{"formula": "Ga3InO6", "sg": "#8", "xc": "r²SCAN", "formation energy [eV atom⁻¹]": -1.9}
{"formula": "Heusler TiFe2Si", "xc": "r²SCAN", "bulk modulus [GPa]": 252}
{"formula": "A15 Ta3Ge", "sg": "#223", "case": "non-spin-polarized", "xc": "r²SCAN", "cell volume per atom [Å3/atom]": 17}
{"formula": "Rh2Fe3CoO9", "sg": "#193", "xc": "r2SCAN+U", "remark": "the magnetic order is undecided", "largest atom-resolved magnetic moment [μB]": 3.78, "spontaneous magnetization [T]": 0.22, "Fermi-level spin polarization magnitude [%]": 76}
{"formula": "Mn2SrP2", "sg": "#139", "xc": "HSE06", "computed band gap Eg [eV]": 1.0}
{"formula": "WCoBe", "sg": "Imma", "case": "(013) surface", "xc": "r²SCAN", "surface energy per unit area [J/m^2]": 3.2}
{"formula": "AlCr2", "sg": "#164", "xc": "r2SCAN+rVV10", "ρ_calc [g/cc]": 5.45, "cohesive energy (E_coh) [eV atom⁻¹]": 3.90, "electronic DOS g(EF) [per eV per atom]": 0.04, "observed": "AlCr2 (I4/mmm): density = 5.633 g/cm³ (X-ray)"}
{"formula": "Cs8CrO5N9F(110)", "sg": "#1", "case": "non-spin-polarized", "xc": "r2SCAN+rVV10", "remark": "perhaps lowered by a distortion", "surface energy per unit area [J/m^2]": 0.3}
{"formula": "ThCu2O4", "sg": "#134", "xc": "r2SCAN+U", "bulk modulus [GPa]": 182}
{"formula": "SbO2", "sg": "#160", "xc": "r2SCAN, harmonic", "r2SCAN-calculated lowest optical vibrational frequency at Γ (minus sign for imaginary modes) [cm⁻¹]": 63, "highest zone-centre mode frequency from r²SCAN, neglecting LO–TO splitting [cm⁻¹]": 855, "lowest cell-doubling phonon frequency (r2SCAN, negative if imaginary) [cm⁻¹]": 17, "most negative vibrational frequency with the r2SCAN meta-GGA (0 if all frequencies are real) [cm⁻¹]": 0, "highest lattice vibrational frequency from the r2SCAN meta-GGA [cm⁻¹]": 940, "mean vibrational frequency from the r²SCAN functional [cm⁻¹]": 352}
{"formula": "CuZr2Si", "sg": "#59", "xc": "r²SCAN", "remark": "the magnetic order is undecided", "largest atom-resolved magnetic moment [μB]": 0.22, "spontaneous magnetization [T]": 0.00, "Fermi-level spin polarization magnitude [%]": 0.00, "energy change from FM to the most stable non-FM ordering [meV per magnetic atom]": -1}
{"formula": "ScFr3F6(100)", "sg": "#225", "xc": "r²SCAN", "surface energy per unit area [J/m^2]": 0.3}
{"formula": "Mg3LaN3", "sg": "#162", "xc": "r²SCAN", "total magnetic moment per atom [μ_B/atom]": 0.0}
{"formula": "Cd2Hg3Te5", "sg": "#154", "xc": "r2SCAN+rVV10", "ρ_calc [g/cc]": 7.89, "E_hull (compound itself excluded from the hull) [meV per atom]": 35, "cohesive energy (E_coh) [eV atom⁻¹]": 2.01}
{"formula": "Ni2O(SO4)2·9H2O", "sg": "#1", "xc": "HSE06+D3", "remark": "the magnetic order is undecided", "total magnetic moment per atom [μ_B/atom]": 0.1}
{"formula": "Li10Rh2H7", "sg": "P-3m1", "xc": "PBEsol", "total magnetic moment per atom [μ_B/atom]": 0.0}